Within r²SCAN shifted to the HSE06 gap, orthorhombic Eu2GeB2O8 (space group Pbcn) is found to have a direct absorption onset at α = 1 μm⁻¹ of 3.16 eV, a computed offset of the absorption onset above the band gap of 0.02 eV, a direct absorption onset at α = 10 μm⁻¹ of 3.30 eV, a direct optical absorption coefficient α at λ = 589 nm of 0.00 per μm and an ideal solar cell efficiency for a 0.5 μm thick absorber with direct absorption only of 3.0 %.

Within r²SCAN shifted to the HSE06 gap, Ba2HfO4 (space group I4/mmm) is found to have a direct absorption onset at α = 1 μm⁻¹ of 5.26 eV, a computed offset of the absorption onset above the band gap of 0.40 eV, a direct absorption onset at α = 10 μm⁻¹ of 6.00 eV, a direct optical absorption coefficient α at λ = 589 nm of 0.00 per μm and an ideal solar cell efficiency for a 0.5 μm thick absorber with direct absorption only of 0.0 %.

Within r²SCAN shifted to the HSE06 gap, La5Gd3O12 (space group P1) is found to have a direct absorption onset at α = 1 μm⁻¹ of 5.27 eV, a computed offset of the absorption onset above the band gap of 0.19 eV, a direct absorption onset at α = 10 μm⁻¹ of 5.77 eV, a direct optical absorption coefficient α at λ = 589 nm of 0.00 per μm and an ideal solar cell efficiency for a 0.5 μm thick absorber with direct absorption only of 0.0 %.

Within r²SCAN shifted to the HSE06 gap, rhombohedral NaLa2SbO6 (space group R-3) is found to have a direct absorption onset at α = 1 μm⁻¹ of 6.19 eV, a computed offset of the absorption onset above the band gap of 0.41 eV, a direct absorption onset at α = 10 μm⁻¹ of 6.32 eV, a direct optical absorption coefficient α at λ = 589 nm of 0.00 per μm and an ideal solar cell efficiency for a 0.5 μm thick absorber with direct absorption only of 0.0 %.

Within r²SCAN+U shifted to the HSE06 gap, orthorhombic LaCrO3 (space group Imma) is found to have a direct absorption onset at α = 1 μm⁻¹ of 4.70 eV, a computed offset of the absorption onset above the band gap of 0.42 eV, a direct absorption onset at α = 10 μm⁻¹ of 5.27 eV, a direct optical absorption coefficient α at λ = 589 nm of 0.00 per μm and an ideal solar cell efficiency for a 0.5 μm thick absorber with direct absorption only of 0.0 %.

Within r²SCAN shifted to the HSE06 gap, monoclinic La2CdPdO6 (space group P2_1/c) is found to have a direct absorption onset at α = 1 μm⁻¹ of 3.25 eV, a computed offset of the absorption onset above the band gap of 0.30 eV, a direct absorption onset at α = 10 μm⁻¹ of 3.59 eV, a direct optical absorption coefficient α at λ = 589 nm of 0.00 per μm and an ideal solar cell efficiency for a 0.5 μm thick absorber with direct absorption only of 2.8 %.

Within r²SCAN shifted to the HSE06 gap, BaSrO2 (space group P4/mmm) is found to have a direct absorption onset at α = 1 μm⁻¹ of 3.97 eV, a computed offset of the absorption onset above the band gap of 0.38 eV, a direct absorption onset at α = 10 μm⁻¹ of 4.98 eV, a direct optical absorption coefficient α at λ = 589 nm of 0.00 per μm and an ideal solar cell efficiency for a 0.5 μm thick absorber with direct absorption only of 0.2 %.

Within r²SCAN shifted to the HSE06 gap, orthorhombic CsSiB3O7 (space group Pna2_1) is found to have a direct absorption onset at α = 1 μm⁻¹ of 8.04 eV, a computed offset of the absorption onset above the band gap of 0.72 eV, a direct absorption onset at α = 10 μm⁻¹ of 8.75 eV, a direct optical absorption coefficient α at λ = 589 nm of 0.00 per μm and an ideal solar cell efficiency for a 0.5 μm thick absorber with direct absorption only of 0.0 %.

monoclinic PuO2(SeO3) (space group P2_1/m) was studied in r²SCAN+rVV10 shifted to the HSE06 gap, where its direct absorption onset at α = 1 μm⁻¹ equals 3.10 eV, its computed offset of the absorption onset above the band gap equals 0.09 eV, its direct absorption onset at α = 10 μm⁻¹ equals 3.90 eV, its direct optical absorption coefficient α at λ = 589 nm equals 0.00 per μm and its ideal solar cell efficiency for a 0.5 μm thick absorber with direct absorption only equals 3.4 %.

Within r²SCAN+rVV10 shifted to the HSE06 gap, rhombohedral Cs3K3CdCl8 (space group R-3m) is found to have a direct absorption onset at α = 1 μm⁻¹ of 5.56 eV, a computed offset of the absorption onset above the band gap of 0.20 eV, a direct absorption onset at α = 10 μm⁻¹ of 6.32 eV, a direct optical absorption coefficient α at λ = 589 nm of 0.00 per μm and an ideal solar cell efficiency for a 0.5 μm thick absorber with direct absorption only of 0.0 %.

Within r²SCAN shifted to the HSE06 gap, Rb3K(SeO3)2 (space group P-3m1) is found to have a direct absorption onset at α = 1 μm⁻¹ of 5.86 eV, a computed offset of the absorption onset above the band gap of 0.21 eV, a direct absorption onset at α = 10 μm⁻¹ of 5.90 eV, a direct optical absorption coefficient α at λ = 589 nm of 0.00 per μm and an ideal solar cell efficiency for a 0.5 μm thick absorber with direct absorption only of 0.0 %.

Within r²SCAN shifted to the HSE06 gap, tetragonal Ba2CaWO6 (space group I4/m) is found to have a direct absorption onset at α = 1 μm⁻¹ of 4.74 eV, a computed offset of the absorption onset above the band gap of 0.39 eV, a direct absorption onset at α = 10 μm⁻¹ of 4.88 eV, a direct optical absorption coefficient α at λ = 589 nm of 0.00 per μm and an ideal solar cell efficiency for a 0.5 μm thick absorber with direct absorption only of 0.0 %.

CsSrH2F (space group P4/mmm) was studied in r²SCAN shifted to the HSE06 gap, where its direct absorption onset at α = 1 μm⁻¹ equals 3.81 eV, its computed offset of the absorption onset above the band gap equals 0.04 eV, its direct absorption onset at α = 10 μm⁻¹ equals 5.25 eV, its direct optical absorption coefficient α at λ = 589 nm equals 0.00 per μm and its ideal solar cell efficiency for a 0.5 μm thick absorber with direct absorption only equals 0.2 %.

monoclinic SnV2Br6 (space group C2/m) was studied in r²SCAN+U+rVV10 shifted to the HSE06 gap, where its direct absorption onset at α = 1 μm⁻¹ equals 3.25 eV, its computed offset of the absorption onset above the band gap equals 0.23 eV, its direct absorption onset at α = 10 μm⁻¹ equals 3.99 eV, its direct optical absorption coefficient α at λ = 589 nm equals 0.00 per μm and its ideal solar cell efficiency for a 0.5 μm thick absorber with direct absorption only equals 2.4 %.

Within r²SCAN shifted to the HSE06 gap, rhombohedral Zn3Al2S6 (space group R3) is found to have a direct absorption onset at α = 1 μm⁻¹ of 3.97 eV, a computed offset of the absorption onset above the band gap of 0.20 eV, a direct absorption onset at α = 10 μm⁻¹ of 4.88 eV, a direct optical absorption coefficient α at λ = 589 nm of 0.00 per μm and an ideal solar cell efficiency for a 0.5 μm thick absorber with direct absorption only of 0.1 %.

Within r²SCAN+rVV10 shifted to the HSE06 gap, trigonal CsK2Br3 (space group P-3m1) is found to have a direct absorption onset at α = 1 μm⁻¹ of 5.58 eV, a computed offset of the absorption onset above the band gap of 0.03 eV, a direct absorption onset at α = 10 μm⁻¹ of 6.39 eV, a direct optical absorption coefficient α at λ = 589 nm of 0.00 per μm and an ideal solar cell efficiency for a 0.5 μm thick absorber with direct absorption only of 0.0 %.

Within r²SCAN+U shifted to the HSE06 gap, trigonal GdMnSbO6 (space group P312) is found to have a direct absorption onset at α = 1 μm⁻¹ of 4.35 eV, a computed offset of the absorption onset above the band gap of 0.17 eV, a direct absorption onset at α = 10 μm⁻¹ of 4.46 eV, a direct optical absorption coefficient α at λ = 589 nm of 0.00 per μm and an ideal solar cell efficiency for a 0.5 μm thick absorber with direct absorption only of 0.0 %.

monoclinic GaSbCl6 (space group P2_1/c) was studied in r²SCAN+rVV10 shifted to the HSE06 gap, where its direct absorption onset at α = 1 μm⁻¹ equals 4.86 eV, its computed offset of the absorption onset above the band gap equals 0.09 eV, its direct absorption onset at α = 10 μm⁻¹ equals 4.96 eV, its direct optical absorption coefficient α at λ = 589 nm equals 0.00 per μm and its ideal solar cell efficiency for a 0.5 μm thick absorber with direct absorption only equals 0.0 %.

monoclinic ordered BeBr0.5Cl1.5 (space group Cm) was studied in r²SCAN+rVV10 shifted to the HSE06 gap, where its direct absorption onset at α = 1 μm⁻¹ equals 7.65 eV, its computed offset of the absorption onset above the band gap equals 0.31 eV, its direct absorption onset at α = 10 μm⁻¹ equals 8.09 eV, its direct optical absorption coefficient α at λ = 589 nm equals 0.00 per μm and its ideal solar cell efficiency for a 0.5 μm thick absorber with direct absorption only equals 0.0 %.

Within r²SCAN+rVV10 shifted to the HSE06 gap, monoclinic Cs2CaAg2(SCN)6·2H2O (space group P2_1/c) is found to have a direct absorption onset at α = 1 μm⁻¹ of 4.67 eV, a computed offset of the absorption onset above the band gap of 0.23 eV, a direct absorption onset at α = 10 μm⁻¹ of 4.90 eV, a direct optical absorption coefficient α at λ = 589 nm of 0.00 per μm and an ideal solar cell efficiency for a 0.5 μm thick absorber with direct absorption only of 0.0 %.

Within r²SCAN+rVV10 shifted to the HSE06 gap, monoclinic C6H20N2S6 (space group P2/c) is found to have a direct absorption onset at α = 1 μm⁻¹ of 2.88 eV, a computed offset of the absorption onset above the band gap of 0.02 eV, a direct absorption onset at α = 10 μm⁻¹ of 3.05 eV, a direct optical absorption coefficient α at λ = 589 nm of 0.00 per μm and an ideal solar cell efficiency for a 0.5 μm thick absorber with direct absorption only of 5.9 %.

Within r²SCAN+U shifted to the HSE06 gap, tetragonal LiMnInCl6 (space group P4_2nm) is found to have a direct absorption onset at α = 1 μm⁻¹ of 4.20 eV, a computed offset of the absorption onset above the band gap of 0.20 eV, a direct absorption onset at α = 10 μm⁻¹ of 4.88 eV, a direct optical absorption coefficient α at λ = 589 nm of 0.00 per μm and an ideal solar cell efficiency for a 0.5 μm thick absorber with direct absorption only of 0.0 %.

orthorhombic RbBeVO4 (space group Pna2_1) was studied in r²SCAN shifted to the HSE06 gap, where its direct absorption onset at α = 1 μm⁻¹ equals 5.16 eV, its computed offset of the absorption onset above the band gap equals 0.05 eV, its direct absorption onset at α = 10 μm⁻¹ equals 5.32 eV, its direct optical absorption coefficient α at λ = 589 nm equals 0.00 per μm and its ideal solar cell efficiency for a 0.5 μm thick absorber with direct absorption only equals 0.0 %.

monoclinic ZrMo2O8 (space group C2/m) was studied in r²SCAN+rVV10 shifted to the HSE06 gap, where its direct absorption onset at α = 1 μm⁻¹ equals 4.48 eV, its computed offset of the absorption onset above the band gap equals 0.19 eV, its direct absorption onset at α = 10 μm⁻¹ equals 4.77 eV, its direct optical absorption coefficient α at λ = 589 nm equals 0.00 per μm and its ideal solar cell efficiency for a 0.5 μm thick absorber with direct absorption only equals 0.0 %.

triclinic C22H16CoN14S2 (space group P-1) was studied in r²SCAN+rVV10 shifted to the HSE06 gap, where its direct absorption onset at α = 1 μm⁻¹ equals 4.35 eV, its computed offset of the absorption onset above the band gap equals 0.89 eV, its direct absorption onset at α = 10 μm⁻¹ equals 4.56 eV, its direct optical absorption coefficient α at λ = 589 nm equals 0.00 per μm and its ideal solar cell efficiency for a 0.5 μm thick absorber with direct absorption only equals 0.1 %.

Ga2GeO4 (space group Ama2) was studied in r²SCAN shifted to the HSE06 gap, where its direct absorption onset at α = 1 μm⁻¹ equals 4.73 eV, its computed offset of the absorption onset above the band gap equals 0.08 eV, its direct absorption onset at α = 10 μm⁻¹ equals 4.80 eV, its direct optical absorption coefficient α at λ = 589 nm equals 0.00 per μm and its ideal solar cell efficiency for a 0.5 μm thick absorber with direct absorption only equals 0.0 %.

monoclinic Mg3Si4O10(O2) (space group Cc) was studied in r²SCAN+rVV10 shifted to the HSE06 gap, where its direct absorption onset at α = 1 μm⁻¹ equals 5.66 eV, its computed offset of the absorption onset above the band gap equals 0.14 eV, its direct absorption onset at α = 10 μm⁻¹ equals 8.94 eV, its direct optical absorption coefficient α at λ = 589 nm equals 0.00 per μm and its ideal solar cell efficiency for a 0.5 μm thick absorber with direct absorption only equals 0.0 %.

Within r²SCAN+rVV10 shifted to the HSE06 gap, triclinic C16H14IN3O2 (space group P1) is found to have a direct absorption onset at α = 1 μm⁻¹ of 3.98 eV, a computed offset of the absorption onset above the band gap of 0.03 eV, a direct absorption onset at α = 10 μm⁻¹ of 4.14 eV, a direct optical absorption coefficient α at λ = 589 nm of 0.00 per μm and an ideal solar cell efficiency for a 0.5 μm thick absorber with direct absorption only of 0.0 %.

monoclinic CsTlWS4 (space group P2_1/m) was studied in r²SCAN+rVV10 shifted to the HSE06 gap, where its direct absorption onset at α = 1 μm⁻¹ equals 2.87 eV, its computed offset of the absorption onset above the band gap equals 0.13 eV, its direct absorption onset at α = 10 μm⁻¹ equals 3.12 eV, its direct optical absorption coefficient α at λ = 589 nm equals 0.00 per μm and its ideal solar cell efficiency for a 0.5 μm thick absorber with direct absorption only equals 5.8 %.

trigonal AgNb(AsO4)2 (space group P-3m1) was studied in r²SCAN shifted to the HSE06 gap, where its direct absorption onset at α = 1 μm⁻¹ equals 4.11 eV, its computed offset of the absorption onset above the band gap equals 0.22 eV, its direct absorption onset at α = 10 μm⁻¹ equals 4.43 eV, its direct optical absorption coefficient α at λ = 589 nm equals 0.00 per μm and its ideal solar cell efficiency for a 0.5 μm thick absorber with direct absorption only equals 0.0 %.

Within r²SCAN+rVV10 shifted to the HSE06 gap, triclinic C16H24O6 (space group P-1) is found to have a direct absorption onset at α = 1 μm⁻¹ of 4.57 eV, a computed offset of the absorption onset above the band gap of 0.26 eV, a direct absorption onset at α = 10 μm⁻¹ of 4.58 eV, a direct optical absorption coefficient α at λ = 589 nm of 0.00 per μm and an ideal solar cell efficiency for a 0.5 μm thick absorber with direct absorption only of 0.0 %.

Within r²SCAN+rVV10 shifted to the HSE06 gap, orthorhombic C6H6ClN (space group Pnma) is found to have a direct absorption onset at α = 1 μm⁻¹ of 4.04 eV, a computed offset of the absorption onset above the band gap of 0.45 eV, a direct absorption onset at α = 10 μm⁻¹ of 4.16 eV, a direct optical absorption coefficient α at λ = 589 nm of 0.00 per μm and an ideal solar cell efficiency for a 0.5 μm thick absorber with direct absorption only of 0.0 %.